According to r2SCAN+rVV10, Rb2LiUS4 [P2/m] has a first-neighbor distance r(U–S) of 2.53 Å, a first-neighbor distance r(Li–S) of 2.68 Å and a first-neighbor distance r(Rb–S) of 3.24 Å.

At the r²SCAN level, PdPtAgSn [F-43m] shows an intensity reflection coefficient at 450 nm of 30 %, an intensity reflection coefficient at 550 nm of 50 %, an intensity reflection coefficient at 633 nm of 59 % and an intensity reflection coefficient at 650 nm of 61 %.

At the r²SCAN level, La5Sn3S [P63/mcm] shows a bulk modulus K of 57 GPa.

At the r²SCAN level, YRuSi2 [P21/m] shows an EFG V_zz (Y) of 1.36 ×10²¹ V/m², an asymmetry parameter η of the Y EFG tensor of 0.43, an EFG V_zz (Ru) of -3.49 ×10²¹ V/m², an asymmetry parameter η of the Ru EFG tensor of 0.54, a Ru quadrupolar coupling magnitude of 38.8 MHz and a highest ν_NQR(Ru) of 11.1 MHz.

According to r2SCAN+rVV10, ordered Ba0.5Sr0.5IrSi [P4mm] has a first-neighbor distance r(Ir–Si) of 2.38 Å, a first-neighbor distance r(Sr–Si) of 3.23 Å and a first-neighbor distance r(Ba–Si) of 3.36 Å.

According to r2SCAN+rVV10, C15H16FeO2 [P2_1] has an electron DOS effective mass of 10 mₑ, an effective conduction band density of states (300 K) of 7.9e+20 cm⁻³, an energy distance from the lowest conduction band to the next of 0.00 eV, a m_dh* of 35 mₑ, an effective density of states in the valence band at 300 K of 5.2e+21 cm⁻³ and an energy separation between the two highest valence bands of 0.00 eV.

According to r²SCAN, Sc6Ru5Ag [Immm] has a Bader volume averaged over Sc sites of 10.2 Å^3, a Bader volume averaged over Ru sites of 23.4 Å^3 and a Bader volume averaged over Ag sites of 22.4 Å^3.

At the r²SCAN level, Pd2CuAg [P4/mmm] shows a Re(ε) at 633 nm of -8.5 and an imaginary relative permittivity (2nk) at 633 nm of 15.

According to r2SCAN+rVV10, C11H12N2OS [P-1] has a ratio of bulk modulus to shear modulus of 2.00, a longitudinal speed of sound of 3.78 km/s, a shear wave velocity of 2.07 km/s, an average elastic wave velocity v_m of 2.31 km/s, a Θ_D of 330 K and a minimum lattice thermal conductivity κ_min of 1.0 W m-1 K-1.

According to r²SCAN, MgCu5Al2 [I4_1/amd] has an ε_2 at 3 eV excluding the intraband (Drude) term of 16 and an ε_2 at 5 eV excluding the intraband (Drude) term of 5.9.

At the HSE06 level, Ba2AgScO4 [P4/mmm] shows a calculated energy gap of 3.17 eV.

At the r²SCAN level, NiInS2 [Cc] shows a centre of gravity of the occupied S 3p states with respect to the Fermi energy of -4.94 eV.